Calculations on trigonal ordered AlAs₀.₇₅Sb₀.₂₅ (P3m1, trigonal) with PET-OMat-S (machine-learned potential) yield a bulk modulus of 60 GPa.
Calculations on VMn2 (I4/mmm) with PET-OMat-S (machine-learned potential) yield a bulk modulus of 192 GPa.
Calculations on monoclinic MoNbCN (P2₁/m, monoclinic) with GGA-PBEsol yield a bulk modulus of 271 GPa.
Calculations on monoclinic ordered Ga₀.₂₅Al₀.₇₅Sb (Pm, monoclinic) with GGA-PBEsol yield a bulk modulus of 53 GPa.
Calculations on tetragonal In₃P₂Sb (I4̄m2, tetragonal) with GGA-PBEsol yield a bulk modulus of 56 GPa.
Calculations on tetragonal LaY₃Fe₄C₄ (I4mm, tetragonal) with r²SCAN yield a bulk modulus of 96 GPa.
Calculations on CdHg3Te3Se (Cm) with GGA-PBEsol yield a bulk modulus of 44 GPa.
Calculations on tetragonal Hf₂PdIn (P4/mmm, tetragonal) with HISS yield a bulk modulus of 124 GPa.
Calculations on TiNiSi4 (R-3m) with r²SCAN yield a bulk modulus of 141 GPa.
With GGA-PBEsol, we obtain for tetragonal RbLiWO₄ (I4̄, tetragonal) a bulk modulus of 21 GPa.
Calculations on tetragonal BaPt₂Zn₂ (I4/mmm, tetragonal) with GGA-PBEsol yield a bulk modulus of 94 GPa.
Calculations on orthorhombic ordered K₀.₇₅Rb₀.₂₅ClF (Amm2, orthorhombic) with GGA-PBEsol yield a bulk modulus of 23 GPa.
Calculations on monoclinic TiReSn₂S₈ (C2/m, monoclinic) with PET-MAD-S 1.6 (machine-learned potential) yield a bulk modulus of 44 GPa.
Calculations on AlRhF6 (R-3) with PET-OMAD-S (machine-learned potential) yield a bulk modulus of 51 GPa.
With SevenNet-0 (machine-learned potential), we obtain for trigonal Li₂TiF₆ (P3̄1m, trigonal) a bulk modulus of 56 GPa.
Calculations on cubic Mo₃In (Pm3̄n, cubic) with PET-OMat-S (machine-learned potential) yield a bulk modulus of 201 GPa.
Calculations on monoclinic Rb₂PbZn₂S₄ (C2/m, monoclinic) with GGA-PBEsol yield a bulk modulus of 30 GPa.
With SevenNet-0 (machine-learned potential), we obtain for monoclinic CoZnSi (P2₁/m, monoclinic) a bulk modulus of 112 GPa.
Calculations on tetragonal LaZnSi (I4₁md, tetragonal) with HISS yield a bulk modulus of 83 GPa.
With HSE, we obtain for tetragonal Zr₂CO (P4/mmm, tetragonal) a bulk modulus of 239 GPa.
Calculations on tetragonal Mg₅Ni (P4/mmm, tetragonal) with MACE-MPA-0 (machine-learned potential) yield a bulk modulus of 45 GPa.
With GGA-PBEsol, we obtain for TaVCu6Zn4 (I4/mmm) a bulk modulus of 152 GPa.
With PET-MAD-S 1.6 (machine-learned potential), we obtain for tetragonal Mg₂Y₂HgAu₃ (I4mm, tetragonal) a bulk modulus of 67 GPa.
With r²SCAN, we obtain for tetragonal B₅N₄As (I4̄, tetragonal) a bulk modulus of 293 GPa.